With r2SCAN meta-GGA, we obtain for La2ZnSi (Amm2) (in the La2AlSi lattice) an electronic density of states near the Fermi level (within about 0.2 eV) of 0.849 states/eV per atom, a mean Fermi speed of 2.319 10⁵ m/s, an unscreened plasma energy averaged over polarisation directions of 2.090 eV and a direction-averaged ρλ of 32.52 10⁻¹⁶ Ω m².